Computed values

Janus SnSeS in P3m1, #156, Se_i; HSE06 (remark: further charges may be stable); (4+/3+) charge transition level above the VBM 0.19 eV; (4+/3+) charge transition level below the CBM 1.44 eV; (3+/2+) charge transition level above the VBM 0.57 eV; (3+/2+) charge transition level below the CBM 1.05 eV; (2+/0) charge transition level above the VBM 0.71 eV; (2+/0) charge transition level below the CBM 0.92 eV
CaCuF4 (calcium copper fluoride) in I4/mcm, #140, (001) facet, terminated by a half-occupied layer of Cu, with 2 F beneath; r²SCAN; surface relaxation Δz of the outer Cu atoms (relative to the slab center, outward positive) -0.95 angstrom
stannite Cu2CdSiTe4 in I-42m, P on Si's site, in the growth that favours it most; r2SCAN+rVV10 with HSE06 band edges; E_form (EF at midgap) 1.83 eV
GeSe2 in Fdd2, self-trapped hole; r2SCAN+rVV10; stabilisation energy of the self-trapped state 0.03 eV; level position above the VBM 0.41 eV; strain energy of the distorted lattice 0.38 eV